At the r²SCAN and HSE06 level, orthorhombic SrTcO3 shows a frequency ω of the strongest infrared-active mode of 544 1/cm, a maximum IR mode intensity of 1705 km/mol, a ΣI_IR of 8046 km/mol and a maximum polar-mode LO frequency ωLO of 779 1/cm.

At the r2SCAN level, Na4P2S6 (C2/m) (at 300 K) shows an a-axis lattice thermal conductivity of 1.2 W/(m·K), a lattice thermal conductivity along [010] of 1.5 W/(m·K) and a lattice thermal conductivity along the c axis of 1.4 W/(m·K).